Computed values

crystal; symmetry; system; method; remark; result; experiment
orthorhombic intermetallic AgCuAu2Sn2; Immm, no. 71; +0.75% [001] uniaxial strain; PBE+D3(BJ); -; mean atomic volume 19.2 Å³/atom; -
2H-tin disulfide; P-3m1, no. 164; biaxial ε_∥ = +2.4%, (0001) plane; GW (G0W0 from PBE); -; calculated bandgap energy 1.71 eV; SnS2 (P-3m1): band gap = 2.1 eV (n-type)
tetragonal gallium scandium aluminum nitride (GaSc4Al2N7); I4mm, no. 107; -; PBE; -; heat of formation -1.35 eV per atom; -
cubic titanium orthosilicate (TiSiO4); F-43m, no. 216; -; WC; -; mean atomic volume 20.5 Å³/atom; -
NiIn3; P63/mmc; -; PET-OMat-S (machine-learned potential); "doubtful: it relaxed to a cell whose proportions differ from the given one's by over 8%; without LO-TO splitting"; top zone-centre optical mode 185 cm^-1; -
AgScF4; R-3m; on the lattice of NaScF4; rSCAN; -; electron effective mass m* 0.59 m₀; -
orthorhombic hafnium vanadium oxide (HfVO4); Cmmm, no. 65; biaxial ε_∥ = -1.5%, (001) plane; PBEsol; -; "longest V bond length in the first coordination shell 1.964 angstrom; ε_zz (z normal to the (001) plane) 1.248 %"; -
B2 CoAl; Pm-3m; -; r2SCAN; -; mean atomic volume 11.3 Å³/atom; -
orthorhombic intermetallic Au3Cu3Bi2; Amm2, no. 38; -; PET-OMAD-S (machine-learned potential); -; bulk elastic modulus 104 GPa; -
monoclinic tantalum tungsten zirconium carbide (Ta4WZr2C7); Cm, no. 8; -; PET-MAD-S 1.6 (machine-learned potential); -; mean atomic volume 11.5 Å³/atom; -
ScGe2GaS5; P3m1; -; LDA; -; mean atomic volume 18.7 Å³/atom; -
rhombohedral ZnMgSi2O6; R3, no. 146; -; PBEsol; -; mean atomic volume 8.9 Å³/atom; -